{"compound": "trigonal BaCdAsH", "space_group": "P3m1", "system": "start: r²SCAN", "method": "derived from G₀W₀@r²SCAN", "theoretical absolute difference between the G0W0 band gap and 1.7 eV [eV]": 0.07}
{"compound": "trigonal InSiTe3", "space_group": "P-31m", "method": "derived from G₀W₀@r²SCAN", "theoretical absolute difference between the G0W0 band gap and 1.7 eV [eV]": 0.63}